Crystal & Case & Functional & Remark & O vibrational frequency (lower of two transverse modes, frozen lattice) [cm^-1] & Higher of the two O vibrational frequencies perpendicular to the path (host atoms fixed) [cm^-1] \\
\hline
transition state for diffusion of O into the N-terminated ε-TaN(10-11) surface & 9.5 oxygen adatoms per square nanometer (8 per cell), all left on the surface but the most weakly bound, which is between its best surface site and its best buried site no deeper than 2.15 Å & rev-vdW-DF2 & the layer reconstructs the surface, and other reconstructions may be lower; the highest saddle may be that of a move along the surface; the saddle leads to a state with a displaced host atom & 203 & 854 \\